Within RPBE, the (100) surface of Th4Ge3Bi (Pm-3m) is found to have a N adsorption energy (RPBE) of -0.89 eV.

B<sub>2</sub>Os<sub>2</sub>Y(001) (I4/mmm) was studied in RPBE, where its N adsorption energy (RPBE) equals -0.51 eV.

The (001) surface of TmZrGa4 (I-4m2) was studied in RPBE, where its N adsorption energy (RPBE) equals -1.05 eV.

Within RPBE, Fe<sub>3</sub>Ge(110) (Fm-3m) (slab: large) is found to have a N adsorption energy (RPBE) of -0.68 eV, an O adsorption energy (RPBE) of -0.55 eV and a DFT-RPBE ΔΔE_ads(N − O) of -0.13 eV.

Ge<sub>2</sub>Li<sub>2</sub>Th(001) (I4/mmm) was studied in RPBE, where its N adsorption energy (RPBE) equals -1.05 eV.

Within RPBE, BaCaZn(010) (Cmcm) is found to have a N adsorption energy (RPBE) of -0.84 eV.

La<sub>2</sub>OSc<sub>2</sub>SiSn(100) (C2/m) was studied in RPBE, where its N adsorption energy (RPBE) equals -1.14 eV.

Within RPBE, Al<sub>12</sub>Ti(321) (I4/m) is found to have a N adsorption energy (RPBE) of -1.10 eV.

The (10-14) surface of UZrC2 (R-3m) was studied in RPBE, where its N adsorption energy (RPBE) equals -1.29 eV.

B<sub>2</sub>Co<sub>2</sub>RuSc(110) (Cmmm) was studied in RPBE, where its N adsorption energy (RPBE) equals -1.23 eV.

Ba<sub>16</sub>Ga<sub>6</sub>O(101) (C2) was studied in RPBE, where its N adsorption energy (RPBE) equals -0.87 eV.

Within RPBE, BCo<sub>4</sub>Y(10-10) (P6/mmm) is found to have a N adsorption energy (RPBE) of -1.51 eV.